1. AlTaO4 in Pbcn, No. 60: r2SCAN meta-GGA modulus of rigidity (G) 143 GPa, Young's modulus 363 GPa